Relaxed structures from a DFT study of Hf on La's site next to interstitial O in La2O3 (P-3m1)

They can include metastable forms, forms that only their symmetry keeps from distorting, and reference structures, such as a clean host or a free molecule. Many lattices were held, and may come from another functional. Learned potentials proposed many of the starting structures, and made any amorphous part.

A supercell with the defect (1 Hf, 47 La and 73 O atoms, net moment 1 μB), relaxed in HSE06:
121
Lattice="0 13.6321 0 11.8057 -6.816 0 0 -6.816 -12.254" pbc="T T T"
O 11.772 -6.877 -12.229
O 0.051 -6.775 -12.209
O 3.943 -6.844 -12.231
O 9.872 -3.462 -12.215
O 1.903 -3.393 -12.205
O 5.866 -3.432 -12.218
O 3.915 0.023 -12.248
O 7.888 0.072 -12.246
O 2.001 3.405 -12.236
La 9.849 -7.956 -10.813
La 5.875 -7.942 -10.83
La 3.91 2.272 -10.755
La 7.872 2.252 -10.833
La 11.776 -4.553 -10.716
La 0.019 -4.534 -10.733
La 3.953 -4.544 -10.724
La 7.876 -4.546 -10.743
La 1.933 -1.152 -10.714
La 5.881 -1.131 -10.738
La 9.855 -1.107 -10.718
La 1.971 5.684 -10.73
O 7.858 -9.091 -10.173
O 1.996 -5.685 -10.07
O 5.908 -5.712 -10.077
O 3.923 -2.268 -10.076
O 11.801 -2.274 -10.076
O 7.874 -2.243 -10.128
O 1.934 1.121 -10.088
O 5.928 1.146 -10.094
O 9.812 1.16 -10.074
O 3.953 4.567 -10.068
O 11.748 -9.059 -10.019
O 9.831 -5.742 -10.045
O 7.872 -4.492 -8.37
O 3.895 2.25 -8.371
O 6.117 -8.074 -8.348
O 0.037 -4.565 -8.344
O 3.954 -4.546 -8.283
O 11.786 -4.546 -8.279
O 1.955 -1.145 -8.273
O 5.895 -1.134 -8.315
O 9.835 -1.117 -8.296
O 7.868 2.525 -8.348
O 1.961 5.673 -8.286
O 9.559 -8.109 -8.207
Hf 7.832 4.527 -8.065
La 7.866 -2.257 -7.668
La 1.953 1.13 -7.662
La 5.888 1.145 -7.673
La 3.935 4.531 -7.664
La 1.981 7.949 -7.653
La 11.769 -9.129 -7.601
La 5.952 -5.688 -7.634
La 9.779 -5.687 -7.61
La 3.929 -2.277 -7.642
La 11.792 -2.272 -7.641
La 9.851 1.188 -7.63
O 11.703 -6.876 -6.167
O 7.849 0.134 -6.218
O 5.48 3.164 -6.16
O 4.047 6.742 -6.206
O 7.874 -6.429 -6.113
O 1.95 -3.4 -6.132
O 5.918 -3.424 -6.149
O 9.826 -3.428 -6.144
O 3.964 0.016 -6.135
O 11.772 0.016 -6.138
O 10.159 3.237 -6.092
O 1.992 3.408 -6.126
O 7.32 4.237 -6.137
La 9.837 -7.963 -4.59
La 3.969 -4.546 -4.615
La 7.87 -4.523 -4.618
La 11.78 -4.546 -4.612
La 1.952 -1.167 -4.604
La 5.892 -1.078 -4.617
La 9.86 -1.098 -4.617
La 3.884 2.25 -4.58
La 7.887 2.362 -4.629
La 2.007 5.649 -4.61
La 5.978 5.661 -4.624
La 0.013 9.076 -4.61
O 3.944 -2.269 -3.981
O 7.868 -2.19 -3.993
O 1.909 1.095 -3.968
O 0.008 4.547 -3.987
O 2.032 7.912 -3.988
O 9.851 -5.701 -3.927
O 9.812 1.149 -3.94
O 5.922 1.178 -3.934
O 3.975 4.552 -3.928
O 11.801 4.559 -3.915
O 5.9 7.934 -3.936
O 7.955 4.606 -3.717
O 7.874 -4.509 -2.153
O 1.977 -1.145 -2.165
O 5.893 -1.112 -2.182
O 9.852 -1.131 -2.191
O 0.005 2.282 -2.183
O 1.976 5.67 -2.178
O 3.935 9.094 -2.189
O 3.895 2.265 -2.139
O 7.873 2.29 -2.125
O 5.906 5.684 -2.106
O 9.901 5.702 -2.08
O 0.03 9.066 -2.148
La 7.87 -2.236 -1.564
La 9.845 -5.668 -1.521
La 3.942 -2.275 -1.531
La 1.941 1.119 -1.506
La 9.831 1.15 -1.532
La 5.911 1.17 -1.533
La 0.006 4.545 -1.53
La 3.952 4.551 -1.513
La 1.995 7.936 -1.529
La 5.905 7.954 -1.533
La 0.02 11.339 -1.497
La 7.901 4.568 -1.438
O 5.875 -3.381 -0.018
O 9.86 -3.375 -0.001
O 7.881 -0.014 -0.021
